Simulation summary

| formula | space group | theory | remark | E_f [eV/atom] |
|---|---|---|---|---|
| Nb2FeIr2CoAl2 | P-4m2, tetragonal | HSE06 | doubtful | -0.74 |